Calculated properties

Formula  Symmetry  Case  Theory  Energy relative to the unstrained structure [meV atom⁻¹]  Average in-plane stress (tensile positive) [GPa]
Zr3NbMo2N6  Cm  +0.5% biaxial strain in the (010) plane  PET-MAD-S 1.6 (machine-learned potential)  0.861  2.499
ordered MgSe0.25Te0.75  P3m1  (0001) biaxial strain, ε = -0.5%  PBE  0.328  -0.315